- Na3PaI2Cl6 (space group No. 12): r2SCAN+rVV10 formation energy -1.89 eV/atom